compound & space group & system & functional & remark & substitution energy [eV] \\
\hline
Ge3Si & R-3m & B substituting for Si, 1 in 8 & PW91 & doubtful: it includes the strain energy of another functional's geometry & 0.95 \\
Cd3S2Se & P3m1 & Cl substituting for S (site 2 of 2), 1 in 8 & r2SCAN & - & 0.60 \\